r2SCAN+D3(BJ) run on CaP₂O₄H₄ (space group #15), F dopant on an O site (F_O) (2-fold site), 1 out of 16 finished: net spin magnetization integrated over the cell = 1 Bohr magnetons, maximum spin magnetic moment on a single atom = 0.103 Bohr magnetons
GW (G₀W₀@r2SCAN) run on AlCuSeTe (space group #24) finished: calculated band gap Eg = 1.62 eV
PET-OMat-S (machine-learned potential) run on La₃NPBi(010) (space group #11), t_film = 8.6 Å finished: surface energy = 0.76 J m-2
WC run on AuCu₂Y₃ (space group #123) finished: volume = 20.7 Å3/atom